DFT results

MoSeTe (space group P-6m2) was studied in LDA, where its hole mass (harmonic mean over directions) equals 0.771 m_e. orthorhombic Cd3SSe2 (space group Imm2, orthorhombic) was studied in GLLB-SC, where its hole mass (harmonic mean over directions) equals 0.281 m_e. rhombohedral Al2AsP (space group R3m, rhombohedral) (1 + 1 superlattice) was studied in LDA (VWN), where its hole mass (harmonic mean over directions) equals 0.272 m_e. Within vdW-DF-cx, hexagonal WMoS2Se2 (space group P-6m2, hexagonal) (1 + 1 superlattice) is found to have a hole mass (harmonic mean over directions) of 0.746 m_e. monoclinic NaRbH2O2 (space group Pm, monoclinic) was studied in PBEsol+D3(BJ) (remark: doubtful), where its hole mass (harmonic mean over directions) equals 1.544 m_e. triclinic BiGaSb2Se6 (space group P1, triclinic) (1 + 1 superlattice) was studied in GLLB-SC, where its hole mass (harmonic mean over directions) equals 1.079 m_e. Within r2SCAN, orthorhombic LiSbSe2 (space group Pmmn, orthorhombic) (remark: doubtful) is found to have a hole mass (harmonic mean over directions) of 0.251 m_e. monoclinic ZrHfGeSiO8 (space group P2, monoclinic) (2 + 2 superlattice) was studied in PBE, where its hole mass (harmonic mean over directions) equals 1.552 m_e. Within LDA, trigonal W2S3Se (space group P3m1, trigonal) is found to have a hole mass (harmonic mean over directions) of 0.686 m_e. orthorhombic Al2InPAs2 (space group Imm2, orthorhombic) was studied in PBE, where its hole mass (harmonic mean over directions) equals 0.195 m_e. tetragonal GaAlP2 (space group P-4m2, tetragonal) (4 + 4 superlattice) was studied in PBEsol, where its hole mass (harmonic mean over directions) equals 0.308 m_e. orthorhombic Hf2LaKO6 (space group Pmm2, orthorhombic) was studied in PBE (remark: doubtful), where its hole mass (harmonic mean over directions) equals 1.826 m_e.